We ran GGA-PBEsol on chalcopyrite CuAlSe2 [I-42d] and found that its hole mass (harmonic mean over directions) is 0.314 m_e.